With r2SCAN+rVV10, we obtain for the etch step (*Ge)(*Si)(*SiH)SiH + H2O2(g) → (*Si)(*SiH)SiH(OH) + *Ge(OH) (H2O2 breaking the Si-Ge back bond; Ge in place of one of the site's Si neighbours) on Si(100)-(2×1), with one H on each dimer atom (1.18 nm² cell) a zero-point correction to the adsorption energy before reaction of 0.04 eV and a zero-point correction to the reaction energy (from the separated reactants to the product) of 0.06 eV.
With r2SCAN+rVV10, we obtain for the reaction O-MoCl4* + AlEt3 → O-MoEtCl3* + AlEt2Cl (ligand swap with a co-reactant; following O-H* + MoCl5 → O-MoCl4* + HCl; the grafted Mo is bonded to one O of the surface) on α-cristobalite SiO2(101) with 4.9 Q3 silanols (single Si-OH) per nm² (slab model with a 1.63 nm² lateral cell) a zero-point correction to the adsorption energy before reaction of 0.01 eV and a zero-point correction to the reaction energy (from the separated reactants to the separated products) of 0.03 eV.